First-principles data

crystal & space group & case & functional & remark & net spin within the atom's Voronoi cell [electrons] \\
\hline
diamond cubic Si & Fd-3m & interstitial Rh, charge 0, spin 1/2, about C2v symmetry, nucleus: Rh with 10 Si at 2.41 to 2.89 Å, part of the defect and with the most spin & r2SCAN on HSE06 geometries & sensitive to the k-mesh & 0.387 \\